Calculated properties

* AgCo4Ni3 (P3m1), biaxially strained by -0.75% in the (0001) plane: PBEsol+DMFT maximum PM-phase persistent d-shell moment 0.860 μ_B, max. instantaneous d moment 1.642 μ_B, quasi-particle mass in units of the bare band mass 2.200
* ZrSi3S8 (P2/m): rVV10 energy difference ΔE with respect to the P-3m1 ordered configuration -24.44 meV/atom